We ran r2SCAN+U+rVV10 on MoAs<sub>2</sub>O<sub>7</sub> (space group P2<sub>1</sub>/c, no. 14) and found that its elastic constant (C46) is 2.5 GPa. When Sc8MgZr2 (space group C2/m) is calculated with r2SCAN meta-GGA, the elastic constant (C11) is 101 GPa, the elastic constant (C12) is 50.6 GPa, the elastic constant (C13) is 21.4 GPa, the elastic constant (C22) is 71.0 GPa, the elastic constant (C23) is 48.5 GPa and the elastic constant (C33) is 103 GPa. We ran r2SCAN meta-GGA on SrPt<sub>6</sub>B<sub>2</sub> (space group P6/mmm, no. 191) and found that its elastic constant (C11) is 258 GPa, its elastic constant (C12) is 132 GPa, its elastic constant (C13) is 97.8 GPa, its elastic constant (C33) is 390 GPa and its elastic constant (C44) is 21.7 GPa. When CaGe(PO<sub>4</sub>)<sub>2</sub> (space group C2/m, no. 12) is calculated with r2SCAN meta-GGA, the elastic constant (C11) is 160 GPa, the elastic constant (C12) is 73.3 GPa, the elastic constant (C13) is 33.4 GPa, the elastic constant (C22) is 305 GPa, the elastic constant (C23) is 59.7 GPa and the elastic constant (C33) is 141 GPa. When Cu<sub>5</sub>Zn<sub>3</sub> (space group Cmmm, no. 65) is calculated with r2SCAN meta-GGA, the elastic constant (C11) is 150 GPa, the elastic constant (C12) is 133 GPa, the elastic constant (C13) is 136 GPa, the elastic constant (C22) is 167 GPa, the elastic constant (C23) is 121 GPa and the elastic constant (C33) is 167 GPa. When C18H16CdN14O2 (space group P-1) is calculated with r2SCAN+rVV10, the elastic constant (C24) is 23.0 GPa, the elastic constant (C25) is 8.8 GPa, the elastic constant (C26) is 2.3 GPa, the elastic constant (C34) is 18.9 GPa, the elastic constant (C35) is 10.1 GPa and the elastic constant (C36) is 5.3 GPa. When NbCoRhPt (space group Pmmm, no. 47) is calculated with r2SCAN meta-GGA, the elastic constant (C44) is 147 GPa, the elastic constant (C55) is 194 GPa and the elastic constant (C66) is 140 GPa. When Ba3Te2Se (space group Immm) is calculated with r2SCAN+rVV10, the elastic constant (C44) is 12.9 GPa, the elastic constant (C55) is 36.6 GPa and the elastic constant (C66) is 13.1 GPa. We ran r2SCAN+rVV10 on ordered SnSe<sub>0.5</sub>S<sub>1.5</sub> (space group P-1, no. 2) and found that its elastic constant (C44) is 44.9 GPa, its elastic constant (C55) is 14.9 GPa, its elastic constant (C66) is 15.9 GPa, its elastic constant (C14) is -1.8 GPa, its elastic constant (C15) is -1.7 GPa and its elastic constant (C16) is 1.8 GPa. When Ni2InAs (space group Pbcm) is calculated with r2SCAN meta-GGA, the elastic constant (C11) is 155 GPa, the elastic constant (C12) is 120 GPa, the elastic constant (C13) is 101 GPa, the elastic constant (C22) is 171 GPa, the elastic constant (C23) is 111 GPa and the elastic constant (C33) is 189 GPa. We ran r2SCAN meta-GGA on BaBiO<sub>2</sub>I (space group Cmcm, no. 63) and found that its elastic constant (C11) is 87.1 GPa, its elastic constant (C12) is 21.3 GPa, its elastic constant (C13) is 23.5 GPa, its elastic constant (C22) is 37.3 GPa, its elastic constant (C23) is 23.6 GPa and its elastic constant (C33) is 109 GPa. We ran r2SCAN meta-GGA on Ti<sub>4</sub>NbCo (space group P4/mmm, no. 123) and found that its elastic constant (C11) is 230 GPa, its elastic constant (C12) is 69.2 GPa, its elastic constant (C13) is 118 GPa, its elastic constant (C33) is 145 GPa, its elastic constant (C44) is 53.5 GPa and its elastic constant (C66) is 30.3 GPa. When tetragonal Fe3B (space group I-4) is calculated with r2SCAN meta-GGA, the elastic constant (C16) is 12.4 GPa. We ran r2SCAN+rVV10 on PbZrO3 (space group R-3) and found that its elastic constant (C15) is 6.3 GPa. When Ti<sub>6</sub>FePd (space group C2/m, no. 12) is calculated with r2SCAN meta-GGA, the elastic constant (C11) is 216 GPa, the elastic constant (C12) is 94.2 GPa, the elastic constant (C13) is 106 GPa, the elastic constant (C22) is 210 GPa, the elastic constant (C23) is 95.5 GPa and the elastic constant (C33) is 182 GPa. When Y<sub>3</sub>Sc<sub>2</sub>Cu<sub>3</sub> (space group Immm, no. 71) is calculated with r2SCAN meta-GGA, the elastic constant (C44) is 35.7 GPa, the elastic constant (C55) is 34.8 GPa and the elastic constant (C66) is 38.9 GPa.